Simulation summary

At the DD-RSH-CAM level, Rh on the Ba site in tetragonal BaTiO3 (remark: the perfect host is probably unstable at 0 K; less sure for a partly filled d or f shell) shows a transition level above valence band (+3/+2) of 0.77 eV, a transition level below conduction band (+3/+2) of 3.55 eV, a transition level above valence band (+2/+1) of 1.12 eV, a transition level below conduction band (+2/+1) of 3.19 eV, a transition level above valence band (+1/0) of 2.19 eV and a transition level below conduction band (+1/0) of 2.13 eV.
According to DD-RSH-CAM, Re on the Al site in Y3Al5O12 garnet (on the 16a site with 6 O neighbours at a mean 1.92 Å) (remark: spin-orbit coupling matters here, and is left out; less sure for a partly filled d or f shell; the host's gap may be too wide) has a transition level above valence band (0/-2) of 7.04 eV and a transition level below conduction band (0/-2) of 1.04 eV.
According to G0W0@r2SCAN + r2SCAN relaxation energies, interstitial Ag in HfZrO4 (P21) (an ordered alloy) (remark: a lower state may be missing; less sure for a partly filled d or f shell; the carriers may be the host's own; the host's gap may be too narrow; not converged with the cell's size; not checked against measurements) has a transition level above valence band (+3/+2) of 0.77 eV and a transition level above valence band (+2/+1) of 1.22 eV.
According to DD-PBE0 on r2SCAN geometries, an added Ru atom in a-WO3 (mean over cells' lowest sites) (remark: not checked against measurements; a learned potential made the glass; charge or spin leaves the guest in some cells; an electronic state is unsure; this method may prefer other sites) has a transition level above valence band (+2/+1) of 3.96 eV and a transition level above valence band (+1/0) of 4.57 eV.
At the DD-r2SCAN level, Co on Mg's site in MgO (Fm-3m) (net spin 0 μB at charge +1 and 1 μB at charge 0, in a metastable form at charge 0) (remark: the spin is unsure; a lower electronic state was found) shows a transition level above valence band (+1/0) of 2.96 eV and a transition level below conduction band (+1/0) of 5.66 eV.
At the G0W0@r2SCAN + r2SCAN relaxation energies level, Pt on the Y site in yttrium aluminum nitride YAl3N4 (No. 8) (an ordered alloy) (remark: spin-orbit coupling matters here, and is left out; less sure for a partly filled d or f shell; the host's gap may be too narrow; not converged with the cell's size; not checked against measurements) shows a transition level above valence band (+2/+1) of 0.67 eV, a transition level above valence band (+1/0) of 1.46 eV, a transition level above valence band (0/-1) of 2.15 eV and a transition level above valence band (-1/-2) of 3.04 eV.
At the HSE06 on r2SCAN geometries level, an added Co atom in a-Al3O3N (mean over cells' lowest sites) (remark: not checked against measurements; a learned potential made the glass) shows a transition level above valence band (+3/+2) of 0.72 eV, a transition level above valence band (+2/+1) of 2.07 eV, a transition level above valence band (+1/0) of 3.89 eV and a transition level above valence band (0/-1) of 4.18 eV.
According to dielectric-dependent range-separated hybrid r2SCAN, Pt adsorbed on free-standing single-layer GaS (remark: such values missed their lab check) has a transition level above valence band (+1/0) of 0.60 eV, a transition level below conduction band (+1/0) of 3.69 eV, a transition level relative to the vacuum level (+1/0) of -6.74 eV, a transition level above valence band (0/-1) of 3.22 eV, a transition level below conduction band (0/-1) of 1.07 eV and a transition level relative to the vacuum level (0/-1) of -4.11 eV.